First-principles data

* baddeleyite-type HfO₂, (W_Hf + Hᵢ) complex, charge -1, spin 1, about C1 symmetry, nucleus: W with 1 H at 1.64 Å and 7 O at 2.01 to 2.67 Å, part of the defect and with the most spin: PBEsol on HSE06 geometries (remark: transition-metal guests' couplings missed their lab check; the orbital term is left out, and may be large; the isotropic part lacks core polarization) anisotropic ¹⁸³W hyperfine coupling constant b (A∥ = a + 2b) 12.2 MHz